Computed values

* nickel hafnium germanide (Ni2HfGe2) in No. 139, Cu substitutional on Ni, 25% Cu: PBEsol+DMFT largest paramagnetic-state d-shell local moment at long times 0.051 μB, max. d-shell μ_inst 0.958 μB